Within HSE06 with 10% exact exchange, LiNbO3-type LiOsO3 (R3c, #161) (share: 10) is found to have a band gap calculated using HSE06 with 10% Hartree–Fock exchange of 0.61 eV.